## Mg2HgCdSe4 (P31m)
PBE0 results
remark: doubtful: it includes the strain energy of another functional's geometry
energy relative to the P3m1 ordering: 0.229 meV per atom

## Mg2SeTe (Pmn21, no. 31), Pm configuration, 50% heteroatomic pairs
PBEsol results
remark: doubtful: a label or description may not fit the structure that was computed
energy relative to the P3m1 ordering: -6.430 meV per atom

## WTiCrC3 (P-6m2, no. 187), P-6m2 configuration, 14% heteroatomic pairs
r²SCAN-L results
remark: doubtful: it includes the strain energy of another functional's geometry
energy relative to the P3m1 ordering: 0.067 meV per atom

## ScHf3C2Te2 (P-3m1), P-3m1 order with 0% unlike pairs
HSE06 results
remark: doubtful: it includes the strain energy of another functional's geometry
energy relative to the P3m1 ordering: 0.897 meV per atom

## Au2SnBi (P-6m2, no. 187), P-6m2 configuration, 50% heteroatomic pairs
LDA results
remark: doubtful: it includes the strain energy of another functional's geometry
energy relative to the P3m1 ordering: 0.182 meV per atom

## Hf3TiBi2As2 (P-6m2)
r²SCAN+SOC results
remark: doubtful: it includes the strain energy of another functional's geometry
energy relative to the P3m1 ordering: 1.716 meV per atom

## Nb3TiSi2Sn2 (P-6m2, no. 187)
OFR2 results
remark: doubtful: it includes the strain energy of another functional's geometry
energy relative to the P3m1 ordering: 0.071 meV per atom

## Pb3SnCd2Te6 (P-3m1, no. 164), P-3m1 configuration, 0% heteroatomic pairs
r2SCAN results
energy relative to the P3m1 ordering: -0.361 meV per atom